Simulation summary

Sc2In2YN5 (R3m) / GGA-PBEsol / volume per atom: 12 Å³/atom
Be2SnZn2S5 (Imm2, orthorhombic) / r²SCAN / E_f: -0.9 eV per atom
Ti3FeRh2 (P4/mmm, tetragonal) / GGA-PBEsol / volume per atom: 14 Å³/atom
MgAcGeBr (R-3m, rhombohedral) / rVV10 / calculated minimum vertical band gap: 0.989 eV